Simulation summary

crystal; case; method; remark; result
single oxygen vacancy flanked by 2 N that substitute for 2 O, near the interface of amorphous Al₂O₃ on amorphous InGaZnO₄; 0.7 Å into the amorphous InGaZnO4 from interface 2; TASK; "one site in one model; a metastable level in HSE06; the glass itself may hold the carrier; the defect moves or rebonds away from this site; includes a wider rearrangement of the stack; the same calculation in HSE06 missed its lab check"; (+2/+1) charge transition level above the a-InGaZnO₄ VBM 0.45 eV
an O vacancy with added N near the interface of amorphous SiO2 on amorphous InGaZnO4; 2.2 Å into the amorphous InGaZnO4 from interface 1; TASK; "one site in one model; a metastable level in HSE06; the glass itself may hold the carrier; the same calculation in HSE06 missed its lab check"; (0/-1) charge transition level above the a-InGaZnO₄ VBM 0.87 eV